compound & space group & case & theory & remark & result \\
\hline
amorphous Al$_2$SiO$_5$ network & - & reaction Al-O + HCl → Al-Cl + H-O of one molecule with one Al-O bond, single representative site, r(Al–O) = 1.75 Å, 4 O on the attacked Al, 1 Si + 2 Al on the leaving O, angles to the bond 116°/150° & r2SCAN+rVV10 & not checked against measurements; a learned potential made the glass; the search is unsure in glasses with a metal & energy of the pre-reaction complex relative to the gas-phase molecule and the bare glass 3.57 eV \\
the reaction MoI4* → MoI3* + I* on Si-terminated tetragonal MoSi2(112) precovered with 6.5 CH3 per nm² & - & 1.24 nm² cell & harmonic transition-state theory on optB88-vdW//rev-vdW-DF2 & the same calculation in rev-vdW-DF2 missed its lab check on clean surfaces' barriers; the layer has a lower arrangement that the search missed; the barrier may be far too high, as the path may not begin at the reactant's lowest pose; the surface itself rearranges; the layer rearranges into a higher form than its reference, and a lower one may exist; close to its periodic image, so may depend on the cell's size; may include a further rebuilding of the surface; getting through the layer probably has a higher barrier; may be too fast, as any rise to the separated fragments isn't counted & log10(reaction probability per collision from the gas) at 300 °C, site blocking by the layer ignored -10.7 \\
lone Zr ad-atom on Rh(110) & - & - & transition-state theory on r2SCAN+rVV10 with PBEsol's prefactor & this method missed its lab check on barriers; the adatom is metastable, as it's lower once it enters or rearranges the surface; the slab's magnetism may be an artefact & site-to-site jump frequency per path along the second-easiest direction at 25 °C 1.3e-13 s⁻¹; site-to-site jump frequency per path along the second-easiest direction at 100 °C 1.4e-08 s⁻¹; site-to-site jump frequency per path along the second-easiest direction at 250 °C 0.0073 s⁻¹; site-to-site jump frequency per path along the second-easiest direction at 400 °C 11 s⁻¹ \\
hydrolysis of the Ge–S bond in the GeS$_2$ cluster model GeH$_2$(OH)-SGeH$_3$ by H2O in aqueous solution & - & +3 explicit H2O, pure H2O, associative & r2SCAN-D4/SMD//B3LYP-D4 & this method missed its lab check; no saddle was found, so a constrained structure stands in for it & Gibbs energy at 25 °C of the second transition state, where the germanium–sulfur bond breaks, referenced to infinitely separated reactants 77.3 kJ/mol \\
wurtzite CdSe & P6$_3$mc & bismuth at the selenium position & DD-RSH-CAM & this method missed its lab check on levels & luminescence band width at 300 K for capture of a hole by the defect with charge -1 0.32 eV \\
cleavage of the Si–N bond of the silicon nitride cluster model SiF$_3$-NHSiH$_3$ by H$_3$PO$_4$ in aqueous solution & - & extra explicit waters: 4, etchant: 1 M, mechanism: associative & ωB97M-V/SMD//B3LYP-D4 & this method missed its lab check & free energy of the Si–O bond-forming transition state TS1 relative to the isolated reactants at 25 °C 21.5 kJ/mol; Gibbs energy change from the separated reactants to the first intermediate (adduct) at 25 °C -1.5 kJ/mol; ΔG‡(TS2, H transfer) measured from the separated reactants at 25 °C 20.1 kJ/mol; Gibbs free energy of the second intermediate (adduct) relative to the separated reactants at 25 °C -8.5 kJ/mol; G$_{rel}$ of the 3rd TS (Si-O bond-forming step, T = 25 °C, zero at separated reactants) 8.3 kJ/mol; G(INT3, adduct) − G(separated reactants) at 25 °C -39.7 kJ/mol \\
PtAl & P2$_1$3 & freestanding (110) thin film (t = 3.1 nm), N = 54 atomic layers, both surfaces ending in Al, truncated 0.65 Å above the next Al/Pt plane, T = 300 K, J ∥ [001], atomic-sphere-projected weights & r2SCAN meta-GGA & - & fraction of the ballistic conductance carried by layer 19 from the top (Al) 0.2 %; G$_{layer}$/G$_{total}$ (ballistic, layer 20 from the top, Al/Pt) 2.0 %; fraction of the ballistic conductance carried by layer 21 from the top (Pt) 1.7 %; fraction of the ballistic conductance carried by layer 22 from the top (Pt) 1.7 %; G$_{layer}$/G$_{total}$ (ballistic, layer 23 from the top, Al/Pt) 1.9 %; fraction of the ballistic conductance carried by layer 24 from the top (Al) 0.2 % \\
ordered Hf$_{0.5}$Zr$_{0.5}$O$_2$ & Pc & carbon at the oxygen position, 2Hf+2Zr-coordinated O site (mean 2.19 Å), net spin polarization 0 μB in the +2 charge state and 1 μB in the +1 charge state, +2 state taken in its metastable configuration & DD-r2SCAN & one charge is never the lowest (negative U) & E(+/2+) - E$_{VBM}$ 3.03 eV; E$_{CBM}$ - E(+/2+) 3.30 eV \\
reaction Ti(N(CH3)2)3Cp(g) + [AlI3]2(g) + 3 H2(g) → TiAl(s) + AlCp(g) + 3/2 HN(CH3)2(g) + 3/2 CH3NCH2(g) + 6 HI(g) & - & - & ωB97M(2) with measured sublimation enthalpies and rev-vdW-DF2's formation energy of the solid & the same calculation in ωB97M-V missed its lab check & ΔH_298K for the reaction 10.38 eV \\
Pt(111)/w-Al$_{0.67}$Sc$_{0.33}$N(0001)/Pt(111) capacitor in short circuit & - & 8 cation planes thick, ordered alloy with zigzag chains of the rarer cation, fcc Pt strained to fit the film, abrupt single-domain model, with Ga in place of all the outermost cations at its top interface, polarized toward the top interface, at the interface that the polarization points away from & r2SCAN+rVV10 & not checked against measurements & interfacial Al–Pt contact density (Al in the film, Pt in the electrode) 21.7 per nm²; shortest distance from a film aluminum atom to an electrode platinum atom 3.02 Å; avg. contact length, film Al to electrode Pt 3.05 Å \\
SiGe (F-43m) with V replacing 1.56% of the Ge atoms (3.7×10²⁰ cm⁻³) & - & neutral dopants arranged periodically in an ordered alloy, fixed undoped r2SCAN cell, without spin-orbit interaction & r2SCAN meta-GGA & not checked against measurements & ε̄_d(maj) − E$_V$ of the V d level in the conduction band, majority spin 1.24 eV; bottom of the majority-spin vanadium d band within the conduction band above the valence-band edge 1.01 eV; upper band edge of the majority-channel V d states in the conduction band relative to the VBM 1.59 eV; occupation of the V d level in the conduction band in the majority-spin channel 0.0 %; V character of the majority spin V d-derived conduction-band level 41 % \\
OH-terminated α-cristobalite SiO$_2$(101) with 4.9 single Si-OH groups per nm² & - & gain peak (mostly the umbrella of CH3 bonded to Mo) in the infrared difference spectrum (after less before, reacting groups only, field normal to the surface, 20 cm-1 line width) of the step O-MoCl4* + AlMe3 → O-MoMeCl3* + AlMe2Cl (earlier: MoCl5 binds at O-H and loses Cl as HCl), 1.6 nm² surface cell & r2SCAN+rVV10 & not checked against measurements; the product may have lower forms & increase in infrared intensity per cell (equivalent single line of the same height) 5.9 km/mol \\
monoclinic Ga$_2$O$_3$ & - & hafnium at the gallium position complexed with beryllium at the gallium position, charge 0, at a 6-fold site of Ga and a 4-fold site of Ga, C1 symmetry, atom: the defect's Be, with 4 O as neighbours & HSE06 at r2SCAN's lattice & - & Einstein frequency along the stiffest axis (all other atoms fixed) 700 1/cm \\
amorphous multicomponent oxide with In, Ga and Zn cations in a mole ratio of 4:2:3 & - & O atom (neighbours Zn at 1.96 Å (which has 3 O), Zn at 2.00 Å (4 O), In at 2.16 Å (5 O), In at 2.20 Å (4 O); 2.58 Å from the defect) at an O vacancy (charge 0; the missing O was bonded to 2 In and 1 Zn; nearest metals In at 1.8 Å, Zn at 2.0 Å, In at 2.1 Å, In at 3.5 Å and Ga at 3.5 Å) & r2SCAN with a full core hole & such values missed their lab check; a learned potential made the glass & O K-edge NEXAFS onset shift referenced to the same atom without the defect 0.18 eV; O K-edge absorption centroid shift relative to the same atom without the defect -0.05 eV \\
ligand-transfer intermediate in the gas-phase reaction HfH$_2$Cl$_2$ + AlH$_3$ → HfH$_3$Cl + AlH$_2$Cl & - & singlet state, old and new bonds both present & r2SCAN-D4//ωB97X-D3(BJ) & not checked against measurements & enthalpy minus the summed enthalpies of the isolated reactants, all at 298 K -97.8 kJ/mol \\
α-Al$_2$O$_3$ & - & magnesium at the aluminum position complexed with hafnium at the aluminum position, charge -1, spin 1/2, about C3 symmetry, nucleus: O with 2 Al at 1.82 Å, 1 Mg at 2.13 Å and 1 Hf at 2.14 Å, 2.14 Å from the atom with the most spin, mean of 3 alike & r2SCAN on HSE06 geometries & - & oxygen-17 quadrupole coupling constant (QCC) -2.77 MHz; spin density integrated over the atom's Voronoi cell 0.029 electrons \\
Mo(CO)6 on Si0.5Ge0.5(100) with Si–OH and Ge–H on every dimer, arranged on alternate sides of the row & - & coverage 0.82 per nm², intact & r2SCAN+rVV10 & one random arrangement of the alloy & E$_{def}$(surface) 0.04 eV; adsorbate strain energy (distortion/interaction analysis) 0.01 eV; interaction energy between the distorted adsorbate and distorted surface -0.67 eV; nonlocal dispersion component of E$_{ads}$ -0.41 eV \\
a-SiCN:H (21 at.% H, Si$_{46}$N$_{32}$C$_{26}$H$_{28}$) & - & reaction Si-H + HBr → Si-Br + H2 of one molecule with one Si-H bond, one 1.49-Å bond, selected as giving a low product energy, whose attacked Si carries 1 H, 2 N and 1 C and whose leaving H carries 1 Si & transition-state theory on r2SCAN+rVV10 & not checked against measurements; the glass is a bond-switching model; no tunnelling or back reaction & log10(A/s⁻¹) at 25 °C (ZPE term included in A) 12.7; log10(A/s⁻¹) at 400 °C (ZPE term included in A) 12.5; log10(A/s⁻¹) at 900 °C (ZPE term included in A) 12.5 \\
(100) face of bare copper & - & ordered monolayer of the sulfonic acid C10H5F17O3S (R-SO3H → RSO3* + ½ H2, R = 1H,1H,2H,2H-perfluorodecyl), areal density 2.63 nm⁻², 1-molecule supercell & optB88-vdW on rev-vdW-DF2 geometries & not checked against measurements; noisy by about 0.05 eV & substrate work function before coating 4.83 eV \\
clean AlN(10$\bar{1}$0) surface & - & surface Al atom (bonded to H and 3 N; level with the adsorbate-free surface's top heavy atom) beside intact adsorbed SiHCl3, adsorbed at an areal density of 1.08/nm² & HSE06 ΔSCF on r2SCAN+rVV10 geometries & its lab check passed, but had no case like this; partly dissociated, with a bond stretched by over 18%; its calibration, in a metal, may not carry over; at best metastable, as a reacted form is lower & Al 2p3/2 core-level binding energy (CLBE, from the surface's pre-adsorption vacuum level, aligned to one measured peak) 78.65 eV \\
the first transition state in the aqueous cleavage of the Si-O bond of SiF3-OSi(OH)3 (a cluster model of SiO2) by HF & - & 4 further explicit waters, etchant at 1 mol/L, associative path; at this point: Si-F forms and H transfer & ωB97M-V/SMD//B3LYP-D4 & - & Wiberg bond index (WBI) for the Si-O bond to the departing group 0.78; charge of the central Si in Knizia's intrinsic atomic orbital scheme 2.12 e; intrinsic atomic orbital (IAO) charge of the departing oxygen -1.02 e; forming-bond Si–F Wiberg index 0.10 \\
amorphous Ga-Zn-O with Ga:Zn = 1:1 & - & Zn atom (bonded to 4 O; 3.63 Å from the defect) at an O vacancy holding one H (charge -1; as H on metal; the missing O was bonded to 2 Ga and 1 Zn; nearest metals Ga at 1.8 Å, Ga at 1.8 Å, Zn at 2.4 Å, Zn at 3.0 Å and Zn at 3.3 Å) & HSE06 on r2SCAN geometries & such values missed their lab check; a learned potential made the glass; metals trap two of the electrons & nuclear quadrupole coupling constant C_Q of ⁶⁷Zn 35.6 MHz \\
near-interface Si dangling bond with one Ge and two Si back-bonds at SiO$_2$-covered Si$_{0.75}$Ge$_{0.25}$(110) strained to Si & - & 0.8 Å into the Si0.75Ge0.25 from interface 2, total charge +1, reaction: Si-H + H on an anion → bare Si + H2 & r2SCAN meta-GGA & one path at one site in one model; the H2 is bound to the site; the same calculation in HSE06 missed its lab check & transition-state energy relative to an isolated neutral dangling bond, gas-phase H$_2$ and a hole at the valence-band maximum of Si$_{0.75}$Ge$_{0.25}$ 0.56 eV; energy of the final state with respect to the bare neutral dangling bond, a free H$_2$ molecule and a hole at the Si$_{0.75}$Ge$_{0.25}$ valence band maximum 0.39 eV \\
gaseous NbF4(NHtBu) & - & name: (tert-butylamido)tetrafluoroniobium & binary-encounter-Bethe (BEB) theory on G0W0 levels//ωB97X-D3(BJ) & not checked against measurements & total ionisation cross section σ$_{ion}$ for 12 eV electrons 0.151 Å²; total ionisation cross section σ$_{ion}$ for 15 eV electrons 1.13 Å²; total ionisation cross section σ$_{ion}$ for 20 eV electrons 5.31 Å²; total ionisation cross section σ$_{ion}$ for 30 eV electrons 12.3 Å²; total ionisation cross section σ$_{ion}$ for 50 eV electrons 18.9 Å²; total ionisation cross section σ$_{ion}$ for 70 eV electrons 21.1 Å² \\